Simulation summary

| Crystal | Symmetry | Case | Method | Remark | Maximum zone-center phonon frequency (no LO-TO splitting) [cm⁻¹] |
|---|---|---|---|---|---|
| Ca3SiSe | Imma, #74 | - | MACE-MPA-0+D3(BJ) (machine-learned potential) | without LO-TO splitting | 240 |
| GaAlP2 | P-4m2 | +1.5% uniaxial strain along [001], other dimensions held | DFT (PBEsol) | without LO-TO splitting | 423 |